{"formula": "Rh_Si in IrSi(011) (Si termination, depth 1.5 Å)", "case": "axes b < a < c", "xc": "RPBE on rescaled rev-vdW-DF2 geometries", "remark": "the same calculation in rev-vdW-DF2 missed its lab check on pure metals; a whole plane shifted sideways, so it may depend on the slab's size", "formation energy of substitutional Rh on the Si site (referenced to the elemental solids) [eV]": 2.46}
{"formula": "Ge-for-W substitution in amorphous W39Si23N38", "case": "mean over sites", "xc": "DFT-r2SCAN", "remark": "not checked against measurements; a learned potential made the glass", "substitution energy with bulk Ge and bulk W as reference states [eV]": 0.87}
{"formula": "single S-for-Co substitution 4.1 Å under the mixed Al–Co termination of CoAl(110)", "xc": "RPBE on rescaled rev-vdW-DF2 geometries", "remark": "the same calculation in rev-vdW-DF2 missed its lab check on pure metals", "S-for-Co replacement energy (reservoirs: gaseous H2S minus H2, ferromagnetic bulk Co) [eV]": 3.15}
{"formula": "one Ir solute atom at a substitutional site 2.0 Å under the FM Ni(111) surface", "xc": "rev-vdW-DF2", "remark": "this method missed its lab check on pure metals", "E_sub (Ir from Ir(s), Ni to FM Ni(s)) [eV]": 0.19, "segregation energy relative to the equivalent site 4.0 Å below the surface (negative if this site is favored) [eV]": 0.04}
{"formula": "stepped Ir(211) with one Ir atom at a depth of 0.7 Å replaced by Sc", "xc": "BEEF-vdW on rescaled rev-vdW-DF2 geometries", "remark": "the same calculation in rev-vdW-DF2 missed its lab check on pure metals", "formation energy of substitutional Sc on the Ir site (referenced to the elemental solids) [eV]": -2.90, "segregation energy relative to the equivalent site 4.6 Å below the surface (negative if this site is favored) [eV]": -0.96}
{"formula": "Cu in place of one Ti atom 3.1 Å below the Si/Ti-terminated TiSi(210) surface", "case": "axes b < c < a", "xc": "RPBE on rescaled rev-vdW-DF2 geometries", "remark": "the same calculation in rev-vdW-DF2 missed its lab check on pure metals", "formation energy of substitutional Cu on the Ti site (referenced to the elemental solids) [eV]": 2.59, "segregation energy relative to the equivalent site 5.1 Å below the surface (negative if this site is favored) [eV]": -0.16}
{"formula": "Sc at one Si site 5.4 Å deep in the Si-terminated C49-TiSi2(021) slab", "case": "axes a < c < b", "xc": "BEEF-vdW on rescaled rev-vdW-DF2 geometries", "remark": "the same calculation in rev-vdW-DF2 missed its lab check on pure metals; the real surface would probably be partly covered by its own adatoms", "formation energy of substitutional Sc on the Si site (referenced to the elemental solids) [eV]": 1.09}
{"formula": "Cu(100) with one Cu atom 3.6 Å below the surface replaced by Zn", "xc": "BEEF-vdW on rescaled rev-vdW-DF2 geometries", "remark": "the same calculation in rev-vdW-DF2 missed its lab check on pure metals", "formation energy of substitutional Zn on the Cu site (referenced to the elemental solids) [eV]": -0.24, "segregation energy relative to the equivalent site 5.4 Å below the surface (negative if this site is favored) [eV]": 0.00}
{"formula": "Be on Mo's site in amorphous MoN", "case": "mean over sites", "xc": "DFT-r2SCAN", "remark": "not checked against measurements; a learned potential made the glass", "substitution energy with bulk Be and bulk Mo as reference states [eV]": -0.01}
{"formula": "H_Co in CoSi2(110) (top surface layer, Co/Si-terminated)", "case": "H sits at the side of the vacancy, whose formation is included", "xc": "r2SCAN+rVV10 on rescaled rev-vdW-DF2 geometries", "remark": "the same calculation in rev-vdW-DF2 missed its lab check on pure metals", "substitution energy of H for Co, H from gaseous ½ H2, Co returned to ferromagnetic solid Co [eV]": 0.92, "segregation energy relative to the equivalent site 3.8 Å below the surface (negative if this site is favored) [eV]": -1.47}
{"formula": "La on Ta's site in amorphous Ir45Ta55", "case": "mean over sites", "xc": "RPBE on r2SCAN geometries", "remark": "not checked against measurements; a learned potential made the glass; only 2 sites gave a value", "substitution energy with bulk La and bulk Ta as reference states [eV]": 2.92}
{"formula": "Ti on Ru's site in amorphous Ru50Zr50", "case": "mean over sites", "xc": "RPBE on r2SCAN geometries", "remark": "not checked against measurements; a learned potential made the glass", "substitution energy with bulk Ti and bulk Ru as reference states [eV]": 0.46}
{"formula": "single Ti-for-Al substitution in the terminating Al plane of NiAl(100)", "xc": "RPBE on rescaled rev-vdW-DF2 geometries", "remark": "the same calculation in rev-vdW-DF2 missed its lab check on pure metals; the clean slab may be magnetic", "formation energy of substitutional Ti on the Al site (referenced to the elemental solids) [eV]": 0.30}
{"formula": "P-for-W substitution in amorphous W64B20N16", "case": "mean over sites", "xc": "RPBE on r2SCAN geometries", "remark": "not checked against measurements; a learned potential made the glass", "substitution energy with bulk P and bulk W as reference states [eV]": 0.66}
{"formula": "Zr-for-Ru substitution in amorphous Ru50Ti50", "case": "mean over sites", "xc": "DFT-r2SCAN", "remark": "not checked against measurements; a learned potential made the glass", "substitution energy with bulk Zr and bulk Ru as reference states [eV]": 0.76}
{"formula": "Ir in place of one Ru atom 4.2 Å below the Ru(0001) surface", "xc": "r2SCAN+rVV10 on rescaled rev-vdW-DF2 geometries", "remark": "the same calculation in rev-vdW-DF2 missed its lab check on pure metals", "formation energy of substitutional Ir on the Ru site (referenced to the elemental solids) [eV]": -0.25}
{"formula": "In on Ru's site in amorphous Ru70Ta30", "case": "mean over sites", "xc": "PBEsol on r2SCAN geometries", "remark": "not checked against measurements; a learned potential made the glass", "substitution energy with bulk In and bulk Ru as reference states [eV]": 0.87}
{"formula": "Nb-for-Ta substitution in amorphous Ru37Ta37N26", "case": "mean over sites", "xc": "RPBE on r2SCAN geometries", "remark": "not checked against measurements; a learned potential made the glass; only 2 sites gave a value", "substitution energy with bulk Nb and bulk Ta as reference states [eV]": 0.05}
{"formula": "B-for-Ru substitution in amorphous Ru70Ta30", "case": "mean over sites", "xc": "DFT-r2SCAN", "remark": "not checked against measurements; a learned potential made the glass", "substitution energy with bulk B and bulk Ru as reference states [eV]": -0.01}
{"formula": "gallium replacing one tantalum atom 3.7 Å below the nitrogen-terminated (10-11) face of ε-phase TaN", "xc": "BEEF-vdW on rescaled rev-vdW-DF2 geometries", "remark": "the same calculation in rev-vdW-DF2 missed its lab check on pure metals", "formation energy of substitutional Ga at the Ta site relative to GaH3(g) − 3/2 H2(g) and Ta(s) [eV]": 2.86}
{"formula": "single Pd-for-Si substitution in the terminating Si plane of NiSi2(111)", "xc": "r2SCAN+rVV10 on rescaled rev-vdW-DF2 geometries", "remark": "the same calculation in rev-vdW-DF2 missed its lab check on pure metals", "formation energy of substitutional Pd on the Si site (referenced to the elemental solids) [eV]": 0.65, "segregation energy relative to the equivalent site 4.6 Å below the surface (negative if this site is favored) [eV]": 1.08}
{"formula": "Sc in place of one Nb atom 2.2 Å below the Nb(110) surface", "xc": "BEEF-vdW on rescaled rev-vdW-DF2 geometries", "remark": "the same calculation in rev-vdW-DF2 missed its lab check on pure metals", "formation energy of substitutional Sc on the Nb site (referenced to the elemental solids) [eV]": 0.64, "segregation energy relative to the equivalent site 4.6 Å below the surface (negative if this site is favored) [eV]": 0.05}
{"formula": "Au-for-Ni substitution in amorphous Ni55W45", "case": "mean over sites", "xc": "PBEsol on r2SCAN geometries", "remark": "not checked against measurements; a learned potential made the glass", "substitution energy with bulk Au and bulk Ni as reference states [eV]": 1.11}
{"formula": "Ta-for-W substitution in amorphous W64B20N16", "case": "mean over sites", "xc": "PBEsol on r2SCAN geometries", "remark": "not checked against measurements; a learned potential made the glass", "substitution energy with bulk Ta and bulk W as reference states [eV]": -0.51}